Calculated properties

Q: What does r²SCAN give for NaLiS [P4/nmm]?
A: The mean atoms-in-molecules (AIM) charge on Na is 0.85 e, the mean atoms-in-molecules (AIM) charge on Li is 0.87 e and the mean atoms-in-molecules (AIM) charge on S is -1.71 e.

Task: estimate the r²SCAN result for Yb2TeO6 [P321].
Answer: mean atoms-in-molecules (AIM) charge on Yb 2.23 e, mean atoms-in-molecules (AIM) charge on Te 3.46 e and mean atoms-in-molecules (AIM) charge on O -1.32 e

Task: estimate the r2SCAN+U result for SrCoCmO4 [I4mm].
Answer: mean atoms-in-molecules (AIM) charge on Sr 1.58 e, mean atoms-in-molecules (AIM) charge on Co 1.52 e, ⟨q_Bader⟩(Cm) 2.08 e and mean atoms-in-molecules (AIM) charge on O -1.29 e

Task: estimate the r²SCAN result for KAlSiO4 [P31c].
Answer: mean atoms-in-molecules (AIM) charge on K 0.88 e, mean atoms-in-molecules (AIM) charge on Al 2.58 e, mean atoms-in-molecules (AIM) charge on Si 3.34 e and mean atoms-in-molecules (AIM) charge on O -1.70 e

Task: estimate the r²SCAN result for ThBrF3 [Pnma].
Answer: mean atoms-in-molecules (AIM) charge on Th 2.96 e, mean atoms-in-molecules (AIM) charge on Br -0.63 e and mean atoms-in-molecules (AIM) charge on F -0.78 e

Task: estimate the r²SCAN result for La8Ge5As [I-4].
Answer: mean atoms-in-molecules (AIM) charge on La 1.39 e, mean atoms-in-molecules (AIM) charge on Ge -1.87 e and mean atoms-in-molecules (AIM) charge on As -1.77 e

Q: What does r²SCAN give for ScPdCu4 [F-43m]?
A: The mean atoms-in-molecules (AIM) charge on Sc is 1.64 e, the mean atoms-in-molecules (AIM) charge on Pd is -0.68 e and the mean atoms-in-molecules (AIM) charge on Cu is -0.24 e.

Task: estimate the r2SCAN+rVV10 result for C15H11Br2CuN2O [P-1].
Answer: mean atoms-in-molecules (AIM) charge on N -1.31 e, mean atoms-in-molecules (AIM) charge on H 0.07 e, mean atoms-in-molecules (AIM) charge on Cu 0.67 e, mean atoms-in-molecules (AIM) charge on C 0.20 e, mean atoms-in-molecules (AIM) charge on O -1.21 e and mean atoms-in-molecules (AIM) charge on Br -0.31 e

Task: estimate the r2SCAN+rVV10 result for (N2H6)(AsF3)F2 [Ama2].
Answer: mean atoms-in-molecules (AIM) charge on As 2.08 e, mean atoms-in-molecules (AIM) charge on N -0.86 e, mean atoms-in-molecules (AIM) charge on H 0.56 e and mean atoms-in-molecules (AIM) charge on F -0.74 e

Q: What does r²SCAN give for La11Ag9Au4 [Cmmm]?
A: The mean atoms-in-molecules (AIM) charge on La is 1.37 e, the mean atoms-in-molecules (AIM) charge on Ag is -1.06 e and the mean atoms-in-molecules (AIM) charge on Au is -1.37 e.

Task: estimate the r²SCAN result for RhIn5 [Pmma].
Answer: mean atoms-in-molecules (AIM) charge on Rh -0.95 e and mean atoms-in-molecules (AIM) charge on In 0.19 e

Task: estimate the r2SCAN+rVV10 result for SbI3Cl8 [P-1].
Answer: mean atoms-in-molecules (AIM) charge on Sb 2.34 e, mean atoms-in-molecules (AIM) charge on I 0.46 e and mean atoms-in-molecules (AIM) charge on Cl -0.46 e

Task: estimate the r²SCAN result for Rh2CuGa [Fm-3m].
Answer: mean atoms-in-molecules (AIM) charge on Rh -0.44 e, mean atoms-in-molecules (AIM) charge on Cu 0.24 e and mean atoms-in-molecules (AIM) charge on Ga 0.64 e

Task: estimate the r2SCAN+rVV10 result for C4H8N2O5 [P2_1/c].
Answer: mean atoms-in-molecules (AIM) charge on C 1.26 e, mean atoms-in-molecules (AIM) charge on H 0.49 e, mean atoms-in-molecules (AIM) charge on O -1.25 e and mean atoms-in-molecules (AIM) charge on N -1.36 e

Task: estimate the r2SCAN+rVV10 result for Na2Pb3ThSe6 [C2/m].
Answer: mean atoms-in-molecules (AIM) charge on Na 0.86 e, mean atoms-in-molecules (AIM) charge on Pb 0.97 e, mean atoms-in-molecules (AIM) charge on Th 2.21 e and mean atoms-in-molecules (AIM) charge on Se -1.14 e

Q: What does r²SCAN give for fcc holmium?
A: The mean atoms-in-molecules (AIM) charge on Ho is 0.02 e.

Task: estimate the r2SCAN+rVV10 result for C10H18CaO5 [P-1].
Answer: mean atoms-in-molecules (AIM) charge on Ca 1.67 e, mean atoms-in-molecules (AIM) charge on H 0.07 e, mean atoms-in-molecules (AIM) charge on C 0.36 e and mean atoms-in-molecules (AIM) charge on O -1.30 e

Q: What does r²SCAN give for La2Ga2Al [P4/mbm]?
A: The mean atoms-in-molecules (AIM) charge on La is 1.25 e, the mean atoms-in-molecules (AIM) charge on Ga is -1.15 e and the mean atoms-in-molecules (AIM) charge on Al is -0.20 e.

Task: estimate the r2SCAN+rVV10 result for FrYbI3 [Cmcm].
Answer: mean atoms-in-molecules (AIM) charge on Fr 0.82 e, mean atoms-in-molecules (AIM) charge on Yb 1.49 e and mean atoms-in-molecules (AIM) charge on I -0.77 e

Q: What does r²SCAN give for TlAsClF3 [P-1]?
A: The mean atoms-in-molecules (AIM) charge on Tl is 0.84 e, the mean atoms-in-molecules (AIM) charge on As is 2.00 e, the mean atoms-in-molecules (AIM) charge on Cl is -0.70 e and the mean atoms-in-molecules (AIM) charge on F is -0.71 e.

Q: What does r²SCAN give for K3VMo3O13·2H2O [C2/m]?
A: The mean atoms-in-molecules (AIM) charge on K is 0.90 e, the mean atoms-in-molecules (AIM) charge on V is 2.29 e, the mean atoms-in-molecules (AIM) charge on Mo is 2.77 e, the mean atoms-in-molecules (AIM) charge on O is -1.05 e and the mean atoms-in-molecules (AIM) charge on H is 0.61 e.

Task: estimate the r²SCAN result for LaNiIrGa2 [P4/nmm].
Answer: mean atoms-in-molecules (AIM) charge on La 1.58 e, mean atoms-in-molecules (AIM) charge on Ni -0.71 e, mean atoms-in-molecules (AIM) charge on Ir -1.04 e and mean atoms-in-molecules (AIM) charge on Ga 0.08 e

Task: estimate the r²SCAN result for NiCr2Se4 [C2/m].
Answer: mean atoms-in-molecules (AIM) charge on Ni 0.70 e, mean atoms-in-molecules (AIM) charge on Cr 1.24 e and mean atoms-in-molecules (AIM) charge on Se -0.80 e

Q: What does r²SCAN give for HfPdZn11 [C2/m]?
A: The mean atoms-in-molecules (AIM) charge on Hf is 1.50 e, the mean atoms-in-molecules (AIM) charge on Pd is -0.87 e and the mean atoms-in-molecules (AIM) charge on Zn is -0.06 e.

Q: What does r²SCAN give for C12A7:e- [I-43d]?
A: The mean atoms-in-molecules (AIM) charge on Ca is 1.59 e, the mean atoms-in-molecules (AIM) charge on Al is 2.56 e and the mean atoms-in-molecules (AIM) charge on O is -1.71 e.

Q: What does r²SCAN give for Zr3Mn2Si3 [Cmcm]?
A: The mean atoms-in-molecules (AIM) charge on Zr is 1.38 e, the mean atoms-in-molecules (AIM) charge on Mn is 0.04 e and the mean atoms-in-molecules (AIM) charge on Si is -1.41 e.

Task: estimate the r2SCAN+U+rVV10 result for AgMo6Br13 [P-1].
Answer: mean atoms-in-molecules (AIM) charge on Ag 0.52 e, mean atoms-in-molecules (AIM) charge on Mo 0.97 e and mean atoms-in-molecules (AIM) charge on Br -0.49 e

Task: estimate the r²SCAN result for ZnIn6Sn [C2/m].
Answer: mean atoms-in-molecules (AIM) charge on Zn -0.08 e, mean atoms-in-molecules (AIM) charge on In 0.04 e and mean atoms-in-molecules (AIM) charge on Sn -0.14 e

Q: What does r2SCAN+rVV10 give for Na3As-type trisodium antimonide?
A: The mean atoms-in-molecules (AIM) charge on Na is 0.78 e and the mean atoms-in-molecules (AIM) charge on Sb is -2.33 e.

Q: What does r2SCAN+rVV10 give for CaMo2O5(SeO3)2 [P-1]?
A: The mean atoms-in-molecules (AIM) charge on Ca is 1.68 e, the mean atoms-in-molecules (AIM) charge on Mo is 2.80 e, the mean atoms-in-molecules (AIM) charge on Se is 2.12 e and the mean atoms-in-molecules (AIM) charge on O is -1.05 e.

Q: What does r²SCAN give for Zr3In [I4/mmm]?
A: The mean atoms-in-molecules (AIM) charge on Zr is 0.47 e and the mean atoms-in-molecules (AIM) charge on In is -1.41 e.

Q: What does r²SCAN give for Co3NiPt4 [I4/mmm]?
A: The mean atoms-in-molecules (AIM) charge on Co is 0.60 e, the mean atoms-in-molecules (AIM) charge on Ni is 0.36 e and the mean atoms-in-molecules (AIM) charge on Pt is -0.54 e.